Computed values

We ran PBEsol on trigonal GaAl4BAs6 in P3m1 and found that its cell volume per atom is 21.4 Å^3/atom.